crystal	space group	system	theory	static frequency of the lowest Γ-point optical phonon at 300 K from SCPH with a machine-learned potential [cm-1]
Al₂Ba₆O₁₀	I4/m, tetragonal	temperature: 300	PET-MAD, anharmonic (SCPH), static frequency at 300 K, on a structure that the potential relaxed and DFT didn't	27
Cu48AlSn15	Fmm2	temperature: 300	PET-OMAD, anharmonic (SCPH), static frequency at 300 K, on a structure that the potential relaxed and DFT didn't	49
Ag2CdSiO4	I-4	temperature: 300	PET-MAD, anharmonic (SCPH), static frequency at 300 K, on a structure that the potential relaxed and DFT didn't	45
fergusonite LuNbO4	C2/c	temperature: 300	PET-OMat, anharmonic (SCPH), static frequency at 300 K, on a structure that the potential relaxed and DFT didn't	104
orthorhombic Ca₂Ge	-	temperature: 300	PET-OMAD, anharmonic (SCPH), static frequency at 300 K, on a structure that the potential relaxed and DFT didn't	74
Ca₄O₁₉Ta₆	I23, cubic	temperature: 300	PET-OMAD, anharmonic (SCPH), static frequency at 300 K, on a structure that the potential relaxed and DFT didn't	47